Simulation summary

Crystal  Method  Calculated smallest direct gap [eV]
sulvanite-type Cu₃VTe₄  r²SCAN  1.009